DFT results

V_O with NH added near the interface between amorphous HfO2 and monolayer WS2 (1.1 Å into the a-HfO2 from interface 1) was studied in HISS (remark: one site in one model; the defect moves or rebonds away from this site; a lower structure may be missing; the passivant doesn't stay bonded at the defect; not checked against measurements), where its dissociation energy into the defect plus a free NH radical (positive if bound), charge +2 conserved equals 1.97 eV and its binding energy (positive if bound) relative to a free NH radical (Fermi level at the VBM of monolayer WS2) equals 1.97 eV. an O vacancy with added NH near the interface of amorphous SiO2 on amorphous InGaZnO4 (2.2 Å into the a-InGaZnO4 from interface 1) was studied in DFT (r2SCAN) (remark: one site in one model; a lower structure may be missing; the passivant doesn't stay bonded at the defect; a nearby site is lower; a lower state of another sort isn't counted; includes a wider rearrangement of the stack; an unsure charge correction; not checked against measurements), where its NH binding energy referenced to the free radical (E_F at the valence band edge E_V of amorphous InGaZnO4, positive if favorable) equals 5.63 eV.